[RPBE//rev-vdW-DF2] reaction HCOOH* → HCO* + OH* on Ru(101̄5) precovered with 1.8 acac per nm², 1.69 nm² cell, acac: acetylacetonate (remark: not checked against measurements): reaction energy (each species adsorbed separately) = -1.00 eV